Simulation summary

Formula	Symmetry	Case	Method	Remark	Result
As₂Mg	I4₁22	[110]–[001] shear strain: +1.8%	mTASK	-	calculated smallest direct gap 2.076 eV
AlPtW	P4/nmm	-	r2SCAN	-	formation enthalpy -0.33 eV atom⁻¹
HfMo₂Ru₄Si₅	I4/mmm	-	r2SCAN	-	formation enthalpy -0.51 eV atom⁻¹
F₆IrZn	R-3	-	HSE06	-	maximum local spin moment 0.631 μB
ordered AlAs₀.₈Sb₀.₂	I-4m2	-	PBEsol	doubtful	static dielectric constant ε0 12.2
sulvanite-type Cu₃Te₄V	P-43m	-	TM	-	V/N 24.2 A^3/atom
Mg₂OS	Pmmn	-	SevenNet-0 (machine-learned potential)	-	formation enthalpy -1.97 eV atom⁻¹
Mg3Cd3S4Te2	P3m1	-	r2SCAN+SOC	-	V/N 27.4 A^3/atom